monoclinic Al4Ni3(001) surface in C2/m, #12, 9.1 Å thick layer / DFT (PBE) / surface energy: 1.40 J/m2
monoclinic Ga3In2As5(100) surface in C2, #5, 4.6 Å thick layer / PET-OMat-S (machine-learned potential) / surface energy: 0.75 J/m2
monoclinic Pt2GeSi(010) surface in P21/m, #11, 7.4 Å thick layer / DFT-LDA (remark: doubtful: it includes the strain energy of another functional's geometry) / surface energy: 1.56 J/m2
cubic ruthenium diselenide(001) surface, 8.9 Å thick layer / r2SCAN meta-GGA (remark: doubtful: it includes the strain energy of another functional's geometry) / surface energy: 1.07 J/m2
monoclinic In4S5Se(100) surface in C2, #5, 4.9 Å thick layer / SevenNet-l3i5 (machine-learned potential) / surface energy: 0.30 J/m2
orthorhombic PtGe2 (platinum digermanide) in Pnnm, #58, (010) facet, 6.2 Å thick layer / optB86b-vdW (remark: doubtful: it includes the strain energy of another functional's geometry) / surface energy: 1.32 J/m2
trigonal Al2SrSi2(11-20) surface in P-3m1, #164, 8.4 Å thick layer / PBE+D3 (remark: doubtful: it includes the strain energy of another functional's geometry) / surface energy: 0.96 J/m2
rhombohedral AgTaO3 (silver tantalate) in R-3c, #167, (11-20) facet, 10.9 Å thick layer / PET-OMat-S (machine-learned potential) / surface energy: 0.63 J/m2
monoclinic zirconium oxide(001) surface in P21/c, #14, 10.3 Å thick layer / DFT-LDA / surface energy: 1.80 J/m2; vs experiment: ZrO2 (monoclinic, P21/c): mean surface energy 1.9 J/m² (surface enthalpy, derived from experimental data)
hexagonal NbTaN2(11-20) surface in P-6m2, #187, 8.9 Å thick layer / DFT (PBEsol) / surface energy: 2.87 J/m2
trigonal WTaN2(11-20) surface in P3m1, #156, 9.1 Å thick layer / DFT (PBEsol) / surface energy: 1.36 J/m2
monoclinic BiSb (bismuth antimonide) in P2/m, #10, (001) facet, 12.8 Å thick layer / PBE+D3(BJ) (remark: doubtful: it includes the strain energy of another functional's geometry) / surface energy: 0.51 J/m2